Simulation summary

hafnium nickel silicide Hf$_4$NiSi (space group I422) / DFT-r2SCAN / spectral reflectance R(λ) at 450 nm: 48 % / spectral reflectance R(λ) at 550 nm: 49 % / spectral reflectance R(λ) at 633 nm: 60 % / spectral reflectance R(λ) at 650 nm: 60 %
Ca$_2$Zn$_3$Al intermetallic (space group Fmmm) / DFT-r2SCAN / spectral reflectance R(λ) at 450 nm: 59 % / spectral reflectance R(λ) at 550 nm: 67 % / spectral reflectance R(λ) at 633 nm: 72 % / spectral reflectance R(λ) at 650 nm: 76 %
Sc4NiIn12 (space group Im-3m) / DFT-r2SCAN / spectral reflectance R(λ) at 450 nm: 61 % / spectral reflectance R(λ) at 550 nm: 62 % / spectral reflectance R(λ) at 633 nm: 64 % / spectral reflectance R(λ) at 650 nm: 64 %
calcium iridium gold carbide Ca$_2$IrAuC (space group P4/mmm) / DFT-r2SCAN / spectral reflectance R(λ) at 450 nm: 41 % / spectral reflectance R(λ) at 550 nm: 44 % / spectral reflectance R(λ) at 633 nm: 45 % / spectral reflectance R(λ) at 650 nm: 49 %
La$_2$Ru$_2$Ge$_2$B (space group C2/m) / DFT-r2SCAN / spectral reflectance R(λ) at 450 nm: 43 % / spectral reflectance R(λ) at 550 nm: 46 % / spectral reflectance R(λ) at 633 nm: 45 % / spectral reflectance R(λ) at 650 nm: 44 %
Ti$_2$CuSn intermetallic (space group P4/mmm) / DFT-r2SCAN / spectral reflectance R(λ) at 450 nm: 48 % / spectral reflectance R(λ) at 550 nm: 48 % / spectral reflectance R(λ) at 633 nm: 50 % / spectral reflectance R(λ) at 650 nm: 50 %
hafnium nickel antimonide HfNi$_5$Sb (space group P4/mmm) / DFT-r2SCAN / spectral reflectance R(λ) at 450 nm: 60 % / spectral reflectance R(λ) at 550 nm: 65 % / spectral reflectance R(λ) at 633 nm: 67 % / spectral reflectance R(λ) at 650 nm: 66 %
lanthanum copper silver arsenide La$_2$Cu$_3$AgAs$_4$ (space group P$\bar{4}$m2) / DFT-r2SCAN / spectral reflectance R(λ) at 450 nm: 52 % / spectral reflectance R(λ) at 550 nm: 50 % / spectral reflectance R(λ) at 633 nm: 51 % / spectral reflectance R(λ) at 650 nm: 50 %